Computed values

compound & space group & functional & density of states at the Fermi level [per eV per atom] \\
\hline
intermetallic BaAu$_4$Zn$_6$ & P-6m2, no. 187 & r²SCAN & 0.45 \\
intermetallic MnNi$_6$Ga$_5$ & Cmmm, no. 65 & r²SCAN & 0.44 \\
lanthanum rhodium germanide La$_3$Rh$_6$Ge$_5$ & Pmmn, no. 59 & r²SCAN & 0.40 \\
Tl5AsSe & P21/m & r²SCAN+rVV10 & 0.18 \\
Zr$_4$SiC$_2$P & P-6m2, no. 187 & r²SCAN & 0.34 \\
SrRhAl5 & P4/mmm & r²SCAN & 0.29 \\
titanium manganese boride TiMnB & P-62m, no. 189 & r²SCAN & 0.37 \\
intermetallic La$_2$IrIn$_8$ & P4/mmm, no. 123 & r²SCAN & 0.37 \\
tetragonal Fe$_2$B & I4/mcm, no. 140 & r²SCAN & 0.50 \\
Y$_2$MoMnSi$_2$C & Cm, no. 8 & r²SCAN & 0.43 \\
intermetallic La$_2$NiZn$_5$ & Cmcm, no. 63 & r²SCAN & 0.62 \\
chromium selenide Cr$_3$Se$_4$ & P-3m1, no. 164 & r²SCAN+rVV10 & 0.31 \\
zirconium zinc arsenide Zr$_6$Zn$_{23}$As & Fm-3m, no. 225 & r²SCAN & 0.40 \\
bismuth iron selenide BiFeSe & P2$_1$/c, no. 14 & r²SCAN & 0.43 \\
intermetallic ScPd$_6$Ag & P4/mmm, no. 123 & r²SCAN & 0.82 \\
intermetallic Sr$_8$PdAu$_2$ & C2/m, no. 12 & r²SCAN & 0.65 \\